DFT results

Al2AsSb (space group P3m1), -2% biaxial strain in the (0001) plane; DFT (r2SCAN); volume: 25.3 A^3/atom